{"formula": "BaMgAg2As2O8", "sg": "P-3, no. 147", "xc": "mBJ", "calculated direct gap Eg,dir [eV]": 3.674}